{"compound": "LiPaMoO4", "space_group": "C2/m, no. 12", "method": "r²SCAN+U", "net spin moment [Bohr magnetons per atom]": 0.00}
{"compound": "Sr2PtGa", "space_group": "P2_1/m, no. 11", "method": "r2SCAN", "nearest-neighbour bond length d(Pt–Ga) [Å]": 2.51, "nearest-neighbour bond length d(Sr–Ga) [Å]": 3.21, "nearest-neighbour bond length d(Sr–Pt) [Å]": 3.21}